Computed values

monoclinic WReS4 [P21/m] was studied in r2SCAN+D3(BJ), where its lattice constant a equals 5.679 Å, its lattice constant b equals 3.178 Å, its lattice constant c equals 12.26 Å, its density equals 7.533 g/cm³, its mean distance to the nearest neighbour equals 2.384 Å and its β of the conventional cell equals 96.81 °.

orthorhombic Si3GeSn2 [Imm2] (+2% (001) biaxial strain) was studied in r2SCAN meta-GGA, where its lattice constant a equals 4.182 Å, its lattice constant b equals 4.211 Å, its lattice constant c equals 17.41 Å, its density equals 4.272 g/cm³, its mean distance to the nearest neighbour equals 2.503 Å and its shortest distance from Sn to its first shell of neighbours equals 2.591 Å.

Ge2InGaTe5 [P3m1] (-2% biaxial strain in the (0001) plane) was studied in rev-vdW-DF2, where its lattice constant a equals 4.117 Å, its lattice constant c equals 16.98 Å, its density equals 6.448 g/cm³, its mean distance to the nearest neighbour equals 2.868 Å, its shortest distance from Ge to its first shell of neighbours equals 2.887 Å and its longest distance from Ge to its first shell of neighbours equals 3.011 Å.

rhombohedral V2RuCoSi2 [R-3m] was studied in GGA-PBEsol, where its lattice constant a equals 3.770 Å, its lattice constant c equals 20.83 Å, its density equals 6.179 g/cm³, its mean distance to the nearest neighbour equals 2.383 Å, its shortest distance from Ru to its first shell of neighbours equals 2.436 Å and its longest distance from Ru to its first shell of neighbours equals 2.538 Å.

monoclinic SrC2N2Se2 [C2/c] was studied in GGA-PBEsol, where its lattice constant a equals 10.40 Å, its lattice constant b equals 6.675 Å, its lattice constant c equals 8.115 Å, its density equals 3.507 g/cm³, its mean distance to the nearest neighbour equals 1.567 Å and its β of the conventional cell equals 90.23 °.

RbFeTe2 [C2/c] (+0.75% biaxial strain in the (100) plane) was studied in GGA-PBE, where its lattice constant a equals 7.987 Å, its lattice constant b equals 13.11 Å, its lattice constant c equals 6.026 Å, its density equals 4.512 g/cm³, its mean distance to the nearest neighbour equals 2.851 Å and its shortest distance from Rb to its first shell of neighbours equals 3.762 Å.

Within rev-vdW-DF2, orthorhombic GeSn2C2 [Imm2] (at p = 1 GPa) is found to have a lattice constant a of 2.976 Å, a lattice constant b of 2.995 Å, a lattice constant c of 38.77 Å, a density of 6.422 g/cm³, a mean distance to the nearest neighbour of 2.126 Å and a shortest distance from C to its first shell of neighbours of 1.694 Å.

hexagonal NiHI [P63/mmc] (+1.5% [0001] uniaxial strain) was studied in GGA-PBE, where its lattice constant a equals 4.395 Å, its lattice constant c equals 6.554 Å, its density equals 5.653 g/cm³, its mean distance to the nearest neighbour equals 1.938 Å, its shortest distance from H to its first shell of neighbours equals 1.639 Å and its longest distance from H to its first shell of neighbours equals 1.639 Å.